Crystal, Symmetry, Case, Functional, Remark, Result
Zn3CaTe4, "P-4m2, tetragonal", -, PET-OMAD-S (machine-learned potential), -, formation enthalpy -0.60 eV/atom
MgZn2S3, I-4m2, at 1 GPa, B1WC, -, theoretical minimum direct band gap 3.542 eV
ordered Sc0.8In0.2N, "Immm, orthorhombic", -, r2SCANh, -, theoretical bandgap 1.62 eV
Zr4CSb2P, P-3m1, -, HSE06, -, average volume per atom 19.3 Å³ per atom
InTlRbCsTe2, "Pm, monoclinic", -, PBEsol+D3(BJ), -, harmonic average of the effective mass of holes over crystal directions 0.790 m_0
W3Rh5, Amm2, -, PET-OMat-S (machine-learned potential), without LO-TO splitting, highest-frequency Γ mode without LO–TO splitting 243 1/cm
ZnCuSr2N, "P4/mmm, tetragonal", -, rev-vdW-DF2, -, average volume per atom 21.6 Å³ per atom
Sc2GeC, "R3m, rhombohedral", -, PBEsol, -, bulk modulus 105 GPa